Simulation summary

r2SCAN predicts that cubic barium silicide has a shear modulus G of 38 GPa and a Young's modulus E of 94 GPa.